{"compound": "ordered Sc0.8Al0.2N", "space_group": "I4/m", "method": "DFT-HSE06", "remark": "doubtful: it includes the strain energy of another functional's geometry", "formation energy per atom [eV per atom]": -1.89}
{"compound": "CMoNZr2", "space_group": "C2", "method": "MACE-MPA-0 (machine-learned potential)", "formation energy per atom [eV per atom]": -0.81}
{"compound": "MoSnTi2", "space_group": "P4/mmm", "method": "optB86b-vdW", "formation energy per atom [eV per atom]": -0.34}
{"compound": "ordered V3W0.5Mo0.5", "space_group": "P4/mmm", "method": "DFT-HSE06", "remark": "doubtful: it includes the strain energy of another functional's geometry", "formation energy per atom [eV per atom]": -0.05}